DFT results

1. tetragonal RhLaMgGe2 in I-4m2, (1 0 0) facet, 6.2 Å thin film: HSE mean density of states in a window of roughly ±0.2 eV centred on EF 0.442 states/eV per atom
2. CoNiGe in P-62m, (10-10) surface, 17.1 Å film: GGA-PBEsol (remark: doubtful) mean density of states in a window of roughly ±0.2 eV centred on EF 1.030 states/eV per atom, near-EF spin polarization -20.85 %, max. atomic spin moment ms 1.217 μ_B
3. YTaN2 in Pnma, (010) surface, 6.4 Å film: HSE12s+SOC mean density of states in a window of roughly ±0.2 eV centred on EF 0.396 states/eV per atom
4. TaPd in P4/nmm: MS1 mean density of states in a window of roughly ±0.2 eV centred on EF 0.504 states/eV per atom, average Fermi velocity 5.119 10⁵ m/s
5. orthorhombic Sc3As2S in Immm, (0 1 0) facet, 5.3 Å thin film: GGA-PBEsol mean density of states in a window of roughly ±0.2 eV centred on EF 0.362 states/eV per atom
6. tetragonal InIr2Zr in I4/mmm, (1 0 0) facet, 6.4 Å thin film: r²SCAN+D3(BJ)-ATM mean density of states in a window of roughly ±0.2 eV centred on EF 0.788 states/eV per atom
7. rhombohedral Al4CuNi2 in R3m, (11-20) facet, 4.1 Å thin film: HSE (remark: doubtful: the k-mesh, or the interpolation on it, may be too coarse) mean density of states in a window of roughly ±0.2 eV centred on EF 0.381 states/eV per atom
8. trigonal VMoC2 in P-3m1: GGA-PBEsol mean density of states in a window of roughly ±0.2 eV centred on EF 0.725 states/eV per atom, average Fermi velocity 3.106 10⁵ m/s
9. hexagonal AlInSc in P-6m2, (11-20) facet, 13.9 Å thin film: N12 mean density of states in a window of roughly ±0.2 eV centred on EF 0.546 states/eV per atom
10. Pt2Ag3 in I4/mmm, (101) surface, 8.3 Å film: r²SCAN mean density of states in a window of roughly ±0.2 eV centred on EF 0.490 states/eV per atom
11. CrPd8 in I4/mmm, (100) surface, 12.3 Å film: r²SCAN (remark: not the ground state) mean density of states in a window of roughly ±0.2 eV centred on EF 1.512 states/eV per atom, near-EF spin polarization 47.82 %, max. atomic spin moment ms 3.381 μ_B
12. orthorhombic Sn2Ni8Sb in Immm, (0 0 1) facet, 5.5 Å thin film: GGA-PBEsol mean density of states in a window of roughly ±0.2 eV centred on EF 0.837 states/eV per atom
13. tetragonal PdSe in P4_2/mmc, (1 0 1) facet, 12.7 Å thin film: r²SCAN mean density of states in a window of roughly ±0.2 eV centred on EF 0.151 states/eV per atom
14. Cu8Sn in I4/mmm, (001) surface, 3.7 Å film: HSE mean density of states in a window of roughly ±0.2 eV centred on EF 0.279 states/eV per atom
15. monoclinic MnTi2Te6 in C2/m, atomically thin sheet, thickness 1 layer: TM mean density of states in a window of roughly ±0.2 eV centred on EF 0.437 states/eV per atom, near-EF spin polarization 8.30 %, max. atomic spin moment ms 3.076 μ_B
16. hexagonal FeV3Hf2 in P6_3/mmc, (10-10) facet, 13.3 Å thin film: GGA-PBEsol mean density of states in a window of roughly ±0.2 eV centred on EF 1.042 states/eV per atom